Simulation summary

Formula & Space group & Method & Mean electron effective mass [m_e] \\
\hline
GeSiO4 & P2_1, No. 4 & LDA & 0.58 \\